Computed values

r2SCAN+rVV10 gives orthorhombic TiSe5 (Cmcm) a R at 589 nm of 47.80 %, a RI at 589 nm of 2.515, an absorption index k at 589 nm of 2.630, a RI at 193 nm of 1.093 and an absorption index k at 193 nm of 1.450. DFT-PBEsol gives monoclinic Zr3Pt2Si4 (C2/m) a R at 589 nm of 53.12 %, a RI at 589 nm of 3.418, an absorption index k at 589 nm of 3.106, a RI at 193 nm of 1.988 and an absorption index k at 193 nm of 2.417. DFT-PBEsol gives Ir8Te5S7 (P1) (+2.4% biaxial strain in the (001) plane) a R at 589 nm of 49.45 %, a RI at 589 nm of 4.171, an absorption index k at 589 nm of 2.503, a RI at 193 nm of 1.726 and an absorption index k at 193 nm of 2.133. DFT-r2SCAN gives orthorhombic Pb2HgSnS4 (Pmm2) a R at 589 nm of 45.52 %, an absorption index k at 589 nm of 1.895, a RI at 193 nm of 1.097 and an absorption index k at 193 nm of 1.653. DFT-PBEsol gives hexagonal Cd2WNbN4 (P-6m2) (at 2.5 GPa) a R at 589 nm of 34.21 %, a RI at 589 nm of 3.369, an absorption index k at 589 nm of 1.181, a RI at 193 nm of 2.416 and an absorption index k at 193 nm of 2.451. DFT-PBEsol gives orthorhombic Ta3Ir2PdGaAl2 (Amm2) a R at 589 nm of 51.01 %, a RI at 589 nm of 3.861, an absorption index k at 589 nm of 2.809, a RI at 193 nm of 1.543 and an absorption index k at 193 nm of 2.444. DFT-r2SCAN predicts that monoclinic PdTe5 (C2/m) (+2% biaxial strain in the (001) plane, other dimensions held) has a R at 589 nm of 60.81 %, a RI at 589 nm of 3.343, an absorption index k at 589 nm of 3.907, a RI at 193 nm of 1.460 and an absorption index k at 193 nm of 1.470. rev-vdW-DF2 gives rhombohedral MnIr3O8 (R-3m) a R at 589 nm of 17.09 %, a RI at 589 nm of 1.938, an absorption index k at 589 nm of 0.847, a RI at 193 nm of 2.093 and an absorption index k at 193 nm of 1.652. DFT-PBEsol gives cubic TiMn4Al (F-43m) (-1.5% biaxial strain in the (111) plane) a R at 589 nm of 64.70 %, a RI at 589 nm of 3.196, an absorption index k at 589 nm of 4.314, a RI at 193 nm of 0.918 and an absorption index k at 193 nm of 2.025. DFT-PBEsol gives cubic ordered ZrAuAl0.25Ga0.75 (P-43m) a R at 589 nm of 53.82 %, a RI at 589 nm of 5.180, an absorption index k at 589 nm of 2.584 and an absorption index k at 193 nm of 2.070. DFT-r2SCAN gives FeSbO4 (I41md) (on the lattice of FeBiO4) (remark: doubtful: a missing or small moment may come from starting with too little spin, or none) a R at 589 nm of 18.16 %, a RI at 589 nm of 2.023, an absorption index k at 589 nm of 0.865, a RI at 193 nm of 1.615 and an absorption index k at 193 nm of 0.930. DFT-r2SCAN predicts that Pd3Al (I4/mmm) has a R at 589 nm of 61.28 %, a RI at 589 nm of 2.829, an absorption index k at 589 nm of 3.816 and an absorption index k at 193 nm of 1.461. DFT-PBEsol predicts that tetragonal YAu4Ag2 (I4/mmm) has a R at 589 nm of 69.35 %, a RI at 589 nm of 1.278, an absorption index k at 589 nm of 3.390 and an absorption index k at 193 nm of 1.652. DFT-r2SCAN predicts that orthorhombic Ir2NiCuAl6 (Amm2) has a R at 589 nm of 42.31 %, a RI at 589 nm of 3.038, an absorption index k at 589 nm of 2.181, a RI at 193 nm of 1.929 and an absorption index k at 193 nm of 2.384. DFT-HSE06 gives rhombohedral CaZnCdSeO6 (R3) (on the lattice of CaZnCdTeO6) a R at 589 nm of 9.972 %, a RI at 589 nm of 1.923, an absorption index k at 589 nm of 0.000, a RI at 193 nm of 2.009 and an absorption index k at 193 nm of 0.284. SOGGA gives tetragonal Ta4FeP (P4/mcc) (-2.4% biaxial strain in the (001) plane) a R at 589 nm of 55.19 %, a RI at 589 nm of 4.335, an absorption index k at 589 nm of 3.200, a RI at 193 nm of 2.044 and an absorption index k at 193 nm of 2.449. DFT-PBEsol predicts that orthorhombic ZrV2C (Cmcm) has a R at 589 nm of 48.94 %, a RI at 589 nm of 3.829, an absorption index k at 589 nm of 2.583, a RI at 193 nm of 1.578 and an absorption index k at 193 nm of 2.593. DFT-r2SCAN predicts that tetragonal Au5Al2 (I4/mmm) (at 2.5 GPa) has a R at 589 nm of 66.80 %, an absorption index k at 589 nm of 3.656, a RI at 193 nm of 1.476 and an absorption index k at 193 nm of 1.449. DFT-PBEsol predicts that orthorhombic Ni3CuAl4 (Pmmm) (on the lattice of Pt3CuAl4) has a R at 589 nm of 56.74 %, a RI at 589 nm of 2.448, an absorption index k at 589 nm of 3.279, a RI at 193 nm of 1.005 and an absorption index k at 193 nm of 2.296. DFT-PBEsol predicts that orthorhombic GeV5C5Sn (Pmm2) has a R at 589 nm of 40.38 %, a RI at 589 nm of 3.151, an absorption index k at 589 nm of 1.977, a RI at 193 nm of 1.232 and an absorption index k at 193 nm of 2.157. DFT-PBEsol gives monoclinic In2AlP3 (C2/m) (+2.25% biaxial strain in the (001) plane, other dimensions held) a R at 589 nm of 57.82 %, a RI at 589 nm of 4.184, an absorption index k at 589 nm of 3.578, a RI at 193 nm of 0.844 and an absorption index k at 193 nm of 2.490. DFT-HSE06 gives KNaLiAg3P2 (R3m) (remark: doubtful) a R at 589 nm of 34.59 % and an absorption index k at 589 nm of 0.931. DFT-PBEsol gives tetragonal AuCu2GaS4 (I-42m) (+1% biaxial strain in the (001) plane) a R at 589 nm of 5.131 %, a RI at 589 nm of 1.526, an absorption index k at 589 nm of 0.232, a RI at 193 nm of 2.173 and an absorption index k at 193 nm of 1.439. DFT-PBEsol predicts that monoclinic Cd5Al2 (C2/c) has a R at 589 nm of 92.74 %, a RI at 589 nm of 0.687, an absorption index k at 589 nm of 5.915, a RI at 193 nm of 0.095 and an absorption index k at 193 nm of 1.550.